When BaPoO3 (No. 62) is calculated with HSE06 with spin-orbit coupling, the energy gap E_g from HSE06 with spin-orbit interaction is 1.04 eV, the E_inv (HSE06, negative for inverted bands) is -1.59 eV and the HSE06 topological band gap is 1.04 eV.
When BaAuBi (No. 187) is calculated with HSE06 with spin-orbit coupling, the energy gap E_g from HSE06 with spin-orbit interaction is 0.00 eV.
When KSnS (No. 164) is calculated with HSE06 with spin-orbit coupling, the energy gap E_g from HSE06 with spin-orbit interaction is 0.31 eV.
When cadmium polonide (CdPo) (No. 216) is calculated with HSE06 with spin-orbit coupling, the energy gap E_g from HSE06 with spin-orbit interaction is 0.00 eV and the E_inv (HSE06, negative for inverted bands) is -0.75 eV.
When NaBi2H2I (No. 164) is calculated with HSE06 with spin-orbit coupling, the energy gap E_g from HSE06 with spin-orbit interaction is 0.49 eV and the HSE06 topological band gap is 0.49 eV.
When Tl5BiO4 (No. 12) is calculated with HSE06 with spin-orbit coupling, the energy gap E_g from HSE06 with spin-orbit interaction is 0.12 eV, the E_inv (HSE06, negative for inverted bands) is 0.12 eV and the HSE06 topological band gap is 0.00 eV.
We ran HSE06 with spin-orbit coupling on AuInO2 (No. 122) and found that its energy gap E_g from HSE06 with spin-orbit interaction is 0.00 eV and its E_inv (HSE06, negative for inverted bands) is -1.38 eV.
We ran HSE06 with spin-orbit coupling on thallium antimony telluride (TlSbTe2) (No. 166) and found that its energy gap E_g from HSE06 with spin-orbit interaction is 0.00 eV and its E_inv (HSE06, negative for inverted bands) is -0.01 eV.
We ran HSE06 with spin-orbit coupling on TaSeS2 (No. 11) and found that its energy gap E_g from HSE06 with spin-orbit interaction is 0.05 eV, its E_inv (HSE06, negative for inverted bands) is 0.15 eV and its HSE06 topological band gap is 0.00 eV.
We ran HSE06 with spin-orbit coupling on PbSnBr2 (No. 166) and found that its energy gap E_g from HSE06 with spin-orbit interaction is 0.36 eV and its HSE06 topological band gap is 0.36 eV.
When Y2PtC (No. 194) is calculated with HSE06 with spin-orbit coupling, the energy gap E_g from HSE06 with spin-orbit interaction is 0.37 eV, the E_inv (HSE06, negative for inverted bands) is 0.37 eV and the HSE06 topological band gap is 0.00 eV.
We ran HSE06 with spin-orbit coupling on W2N3H (No. 194) and found that its energy gap E_g from HSE06 with spin-orbit interaction is 0.00 eV and its HSE06 topological band gap is 0.00 eV.
We ran HSE06 with spin-orbit coupling on BaTlP (P63/mmc) and found that its energy gap E_g from HSE06 with spin-orbit interaction is 0.03 eV and its E_inv (HSE06, negative for inverted bands) is -1.07 eV.
When Ba3GeO (No. 221) is calculated with HSE06 with spin-orbit coupling, the energy gap E_g from HSE06 with spin-orbit interaction is 0.00 eV, the E_inv (HSE06, negative for inverted bands) is -0.35 eV and the HSE06 topological band gap is 0.00 eV.
We ran HSE06 with spin-orbit coupling on CaScSbTe (No. 123) and found that its energy gap E_g from HSE06 with spin-orbit interaction is 0.00 eV, its E_inv (HSE06, negative for inverted bands) is -0.33 eV and its HSE06 topological band gap is 0.00 eV.
When PbSnTe2 (No. 166) is calculated with HSE06 with spin-orbit coupling, the energy gap E_g from HSE06 with spin-orbit interaction is 0.07 eV, the E_inv (HSE06, negative for inverted bands) is 0.07 eV and the HSE06 topological band gap is 0.00 eV.